First-principles data

r2SCAN gives one impact of a neutral 36 eV Ar atom on (0001) facet of a graphite crystal (incident along the normal, on a line that passes 0.08 Å from C at the top and 1.36 Å from C at the top, slab at 0 K, at the moment of the greatest force on the projectile) (remark: not checked against measurements; one trajectory, not a mean) an E_pot relative to the resting slab plus the isolated projectile of 18.35 eV.